Calculated properties

| crystal | symmetry | functional | rms displacement along one axis at 0 K (Gd) [Å] | rms displacement along one axis at 0 K (O) [Å] | rms displacement along one axis at 0 K (Cl) [Å] |
|---|---|---|---|---|---|
| tetragonal gadolinium oxide chloride | P4/nmm, tetragonal | r2SCAN | 0.032 | 0.053 | 0.057 |